DFT results

crystal & system & functional & remark & Arrhenius activation energy of desorption of the gaseous product (250 °C) [eV] & log10 of the rate constant of desorption of the gaseous product in s⁻¹ (250 °C) \\
\hline
a-SiO2 slab with 4.1 surface OH per nm² & reaction OH* + PhPO3H2 → C6H6O3P* + H2O (PhPO3H2 = phenylphosphonic acid), 1.45 nm² surface unit cell, gas-phase pressure of 10 Pa & transition-state theory on rev-vdW-DF2//r2SCAN+rVV10 & not checked against measurements; one patch of a glass that a learned potential made; the slab has a lower form & 0.53 & 10.2 \\